Calculated properties

## BaRaSr4S6 [C2/m]
PET-MAD-S 1.6 (machine-learned potential) results
bulk modulus B0: 51 GPa

## ZrRuSi2 [R-3m]
PET-OMat-S (machine-learned potential) results
bulk modulus B0: 157 GPa

## MgCu2SiS4 [I-42m]
PET-OMAD-S (machine-learned potential) results
bulk modulus B0: 81 GPa

## Hf2Ti2CN3 [Pmmm]
GGA-PBEsol results
bulk modulus B0: 281 GPa

## ordered PbGe0.75Sn0.25 [P3m1]
MACE-MPA-0 (machine-learned potential) results
bulk modulus B0: 33 GPa

## Mg4Au4GaHg3 [P-43m]
GGA-PBEsol results
bulk modulus B0: 72 GPa

## Mg2WRh3 [P4/mmm]
GGA-PBEsol results
bulk modulus B0: 159 GPa

## Sr4Zn [I4/mmm]
HSE results
bulk modulus B0: 15 GPa

## YScPdCu [Amm2]
PET-OMat-S (machine-learned potential) results
bulk modulus B0: 80 GPa

## Cd4SSeTe2 [R3m]
PET-OMat-S (machine-learned potential) results
bulk modulus B0: 40 GPa

## MgSb2F12 [P-1]
rVV10 results
bulk modulus B0: 23 GPa

## ordered Sn0.1Ge0.9 [Cm]
MACE-MPA-0 (machine-learned potential) results
bulk modulus B0: 67 GPa

## TaFeNiAl [F-43m]
PET-OMat-S (machine-learned potential) results
bulk modulus B0: 186 GPa

## tetragonal PbTiO3 [P4mm]
r²SCAN results
remark: doubtful: two programs disagree under PBEsol
bulk modulus B0: 70 GPa
measured: bulk modulus 82.4 GPa (tetragonal perovskite, 298 K, Birch-Murnaghan fit with K0' fixed at 4, high-pressure X-ray diffraction)

## ordered In0.8Al0.2As [R3m]
GGA-PBEsol results
bulk modulus B0: 58 GPa

## ordered Ni4Sn0.5Ge0.5 [C2/m]
MACE-MPA-0 (machine-learned potential) results
bulk modulus B0: 138 GPa